First-principles data

## monoclinic BaSrPb₄Te₆ [C2/m]
r²SCAN results
mean electronic relative permittivity: 12.71
long-wavelength refractive index (mean over directions): 3.565

## triclinic CsSnGaF₆ [P1], uniaxially strained by -3.6% along [001], zero transverse strain
r²SCAN results
remark: doubtful; without LO-TO splitting
top optical phonon: 573 cm⁻¹

## TiSnS4 [I-4]
GGA-PBEsol results
remark: without LO-TO splitting
top optical phonon: 421 cm⁻¹

## tetragonal Cu₂Co₂PtNi [P4/mmm], under biaxial strain of +1% in the (001) plane
HSE results
remark: doubtful
volume: 13.0 Å³ per atom

## CuSn2GaO4 [C2/m], +2% uniaxial strain along [001]
HSE results
lattice constant a: 11.86 Å
lattice constant b: 3.230 Å
lattice constant c: 6.270 Å
density: 6.172 g/cm³
mean distance to the nearest neighbour: 1.963 Å
shortest distance from Ga to its first shell of neighbours: 1.912 Å

## monoclinic Ag₂YBiTe₄ [P2/m]
AM05 results
volume: 28.1 Å³ per atom

## tetragonal RbKH₂Cl₄ [I422]
r²SCAN results
lattice constant a: 7.021 Å
lattice constant c: 8.107 Å
density: 2.230 g/cm³
mean distance to the nearest neighbour: 2.001 Å

## rhombohedral Cs₃PS₃ [R3m], uniaxially strained by +1.5% along [1-100], zero transverse strain
GGA-PBEsol results
energy relative to the unstrained cell: 0.439 meV/atom
uniaxial stress, positive in tension: 0.281 GPa